According to PBEsol, the Au$_{3}$CuIn$_{2}$Sn$_{6}$ (10$\bar{1}$0) surface (space group P$\bar{3}$m1, #164) (7.6 Å thick film) has an E$_{surf}$ of 0.53 J/m^2.

According to HSE06, the Na$_{2}$SrCoO$_{4}$ (100) surface (space group I$\bar{4}$, #82) (8.5 Å thick film) has an E$_{surf}$ of 0.76 J/m^2.

At the optB88-vdW level, the (110) surface of YScIrZn (space group F-43m) (9.5 Å film) (remark: doubtful: it includes the strain energy of another functional's geometry) shows an E$_{surf}$ of 1.44 J/m^2.

At the PBEsol level, the Nb$_{4}$GaSb$_{2}$ (101) surface (space group I4/mcm, #140) (11.2 Å thick film) shows an E$_{surf}$ of 1.95 J/m^2.

According to LDA, the KAl$_{2}$NbO$_{6}$ (001) surface (space group C2/c, #15) (11.3 Å thick film) (remark: doubtful: it includes the strain energy of another functional's geometry) has an E$_{surf}$ of 1.25 J/m^2.

At the PBEsol level, the CoAsO$_{4}$ (110) surface (space group Imma, #74) (8.0 Å thick film) shows an E$_{surf}$ of 1.02 J/m^2.

At the PBEsol level, the orthorhombic perovskite LaYO$_{3}$ (001) surface (8.8 Å thick film) shows an E$_{surf}$ of 1.15 J/m^2.

At the PET-OMAD-S (machine-learned potential) level, the HfPdSi (001) surface (space group Pnma, #62) (3.8 Å thick film) shows an E$_{surf}$ of 2.23 J/m^2.

At the HSE06 level, the KNO$_{2}$ (010) surface (space group P2$_{1}$/c, #14) (4.8 Å thick film) shows an E$_{surf}$ of 0.19 J/m^2.

According to non-SCC DFTB (tight binding), the (001) surface of SiO2 (space group P21/c) (12.3 Å film) has an E$_{surf}$ of 0.75 J/m^2. Experimentally, SiO2 (phase not stated) has a mean surface energy of 0.287 J/m² (surface free energy in vacuo).

According to SevenNet-l3i5 (machine-learned potential), the Nb$_{2}$RuTe$_{4}$ (110) surface (space group C2/m, #12) (7.1 Å thick film) has an E$_{surf}$ of 0.51 J/m^2.

According to PET-OMat-S (machine-learned potential), the Zr$_{2}$MnCu (110) surface (space group P4/mmm, #123) (4.5 Å thick film) has an E$_{surf}$ of 1.47 J/m^2.

According to PBEsol, the Ba$_{5}$P$_{4}$ (001) surface (space group Cmce, #64) (8.3 Å thick film) has an E$_{surf}$ of 0.43 J/m^2.

At the LDA level, the V$_{3}$CoNi$_{2}$Si$_{3}$ (11$\bar{2}$0) surface (space group P3m1, #156) (5.6 Å thick film) (remark: doubtful: it includes the strain energy of another functional's geometry) shows an E$_{surf}$ of 1.90 J/m^2.

At the r2SCAN+SOC level, the BaPt$_{4}$Si$_{4}$ (001) surface (space group I4/m, #87) (9.2 Å thick film) (remark: doubtful: it includes the strain energy of another functional's geometry) shows an E$_{surf}$ of 1.10 J/m^2.

According to r2SCAN+SOC, the Ce$_{2}$N$_{2}$Se (11$\bar{2}$0) surface (space group P$\bar{3}$m1, #164) (7.8 Å thick film) (remark: doubtful: it includes the strain energy of another functional's geometry) has an E$_{surf}$ of 1.05 J/m^2.

At the MACE-MPA-0 (machine-learned potential) level, the PbS$_{2}$ (010) surface (space group Pnnm, #58) (10.5 Å thick film) shows an E$_{surf}$ of 0.20 J/m^2.

According to MACE-MPA-0 (machine-learned potential), the OsSi$_{2}$ (110) surface (space group Cmce, #64) (9.5 Å thick film) has an E$_{surf}$ of 1.42 J/m^2.

At the r2SCAN level, the Sc$_{3}$Se$_{2}$S (100) surface (space group Immm, #71) (3.7 Å thick film) shows an E$_{surf}$ of 0.90 J/m^2.

At the PBEsol level, the ordered In$_{0.5}$Al$_{0.5}$P$_{0.5}$Sb$_{0.5}$ (010) surface (space group Cc, #9) (8.5 Å thick film) shows an E$_{surf}$ of 0.62 J/m^2.

At the PBEsol level, the Cs$_{2}$NaFeCl$_{6}$ double perovskite (110) surface (space group Fm$\bar{3}$m, #225) (7.3 Å thick film) shows an E$_{surf}$ of 0.19 J/m^2.

According to r2SCAN+D3(BJ), the (100) surface of Zr3GeO (space group Cmcm) (5.3 Å film) has an E$_{surf}$ of 2.17 J/m^2.

At the HSE12s level, the MnPdP (100) surface (space group P4/nmm, #129) (7.3 Å thick film) (remark: doubtful: it includes the strain energy of another functional's geometry) shows an E$_{surf}$ of -0.16 J/m^2.

According to GAM, the Rh$_{3}$Pd (110) surface (space group P4/mmm, #123) (3.8 Å thick film) (remark: doubtful: it includes the strain energy of another functional's geometry) has an E$_{surf}$ of 2.01 J/m^2.

At the EAM (force field) level, the ZrCoPt$_{2}$ (100) surface (space group I4/mmm, #139) (3.9 Å thick film) shows an E$_{surf}$ of 2.20 J/m^2.

According to PBEsol, the TiIrCoAl (110) surface (space group P4mm, #99) (4.3 Å thick film) has an E$_{surf}$ of 2.04 J/m^2.

According to r2SCAN, the BaSe$_{2}$S (100) surface (space group P$\bar{4}$2$_{1}$m, #113) (7.1 Å thick film) has an E$_{surf}$ of 0.36 J/m^2.

At the r2SCAN level, the BaIr$_{2}$ (001) surface (space group P4$_{3}$32, #212) (5.0 Å thick film) shows an E$_{surf}$ of 1.41 J/m^2.

At the PET-OMAD-S (machine-learned potential) level, the (100) surface of SrIr2Ge2 (space group I4/mmm) (8.4 Å film) shows an E$_{surf}$ of 1.45 J/m^2.

At the r2SCAN+SOC level, the (001) surface of Zr2BN (space group Cmcm) (9.5 Å film) (remark: doubtful: it includes the strain energy of another functional's geometry) shows an E$_{surf}$ of 2.57 J/m^2.

According to PET-OMat-S (machine-learned potential), the (11-20) surface of SrAl2 (space group P6/mmm) (6.9 Å film) has an E$_{surf}$ of 0.94 J/m^2.

At the optPBE-vdW level, the Zr$_{4}$TaN$_{4}$ (001) surface (space group I4/m, #87) (6.9 Å thick film) (remark: doubtful: it includes the strain energy of another functional's geometry) shows an E$_{surf}$ of 1.74 J/m^2.